## copper germanium selenide (Cu2GeSe3) in Cmc2_1, (100)-oriented surface, slab thickness = 5.8 Å
HSEsol results
computed band gap: 1.66 eV
observed: bulk Cu2GeSe3 (diamond type): band gap = 0.8 eV

## La2GaN3 in C2/c
HSE06 hybrid DFT results
computed band gap: 2.64 eV

## NaHf2ZrO6 in Cm
DFT (PBEsol) results
computed band gap: 0.00 eV

## PtCoRh4Al6 in Amm2
HISS results
computed band gap: 0.00 eV

## ZrCo2P2 in P-3m1
HSE06 hybrid DFT results
computed band gap: 0.00 eV

## SrCaRhGa(11-20) slab in R3m, slab thickness = 10.6 Å
DFT (PBEsol) results
computed band gap: 0.00 eV

## ordered AgAlS0.5Se1.5 in C2
DFT (PBEsol) results
computed band gap: 1.29 eV

## Ag2TlAsS4 in I222, (100) surface, 10.0 Å film
HISS results
remark: doubtful: the cells may differ in a second way, such as a distortion that only some of them made, so their differences needn't come from the stated change
computed band gap: 2.42 eV

## La6RhCo2(11-20) slab in P-31m, slab thickness = 13.9 Å
HSEsol results
computed band gap: 0.00 eV

## CsHSe(010) slab in P2_1/m, slab thickness = 11.1 Å
N12-SX results
computed band gap: 3.51 eV

## Rh8Ni(110) slab in I4/mmm, slab thickness = 11.3 Å
HSE06 hybrid DFT results
computed band gap: 0.00 eV

## TiRuBi2O8 in Amm2
HSE06 hybrid DFT results
computed band gap: 0.00 eV

## Ca3PClBr2 in P4/mmm
QSGW results
computed band gap: 4.01 eV

## Ta2SnO6 in C2/m
M11 results
computed band gap: 8.59 eV

## Ca2LuSbO6 in R-3
optPBE-vdW results
computed band gap: 3.88 eV

## aluminum niobate (AlNbO4) in C2/c, (110)-oriented surface, slab thickness = 8.6 Å
vdW-DF3-opt2 results
computed band gap: 2.20 eV

## Cu8Se(100) slab in I4/mmm, slab thickness = 15.6 Å
HSE06 hybrid DFT results
computed band gap: 0.00 eV

## Zr2MoCu, (110) surface slab, ~7 Å thick
DFT-LDA results
computed band gap: 0.00 eV

## VMo4Ir5(101) slab in P4/mmm, slab thickness = 10.8 Å
DFT (PBEsol) results
computed band gap: 0.00 eV

## Cs2SrCdAs2 in P-4m2
B3LYP results
computed band gap: 1.41 eV

## ordered Cs0.5K0.5NaSe in P2_1/m
DFT-LDA results
computed band gap: 1.74 eV

## ZrNbO4 in C2/m
HSE06 hybrid DFT results
computed band gap: 1.11 eV

## SrBiAs(001) slab in Cmcm, slab thickness = 10.8 Å
HSE06 hybrid DFT results
computed band gap: 0.00 eV

## RhNi2Al3 in P4/mmm, (101) surface, 13.8 Å film
HISS results
computed band gap: 0.00 eV